Calculated properties

With ωB97X-D3(BJ), we obtain for the transition state of the gas-phase reaction Ru(C2H5)Cp(CO)2 + SiCl(OSiH3)3 → RuCpCl(CO)2 + Si(OSiH3)3(CH2CH3) (singlet path, step 1 of 2; second reactant: a molecular model of a chloride; surface modeled: silica) a separation of the silicon and carbon atoms between which the reaction forms a bond of 2.23 angstrom and a Mayer bond order of the new Si–C bond made by the reaction of 0.52.
Calculations on the first intermediate in the aqueous cleavage of the Si-C bond of SiF3-CH3 (a cluster model of a low-k organosilicate) by F⁻ (1 further explicit water, etchant at 1 mol/L, associative path; at this point: adduct) with B3LYP-D4/C-PCM yield a Si(central)–C(leaving) bond length of 1.862 angstrom.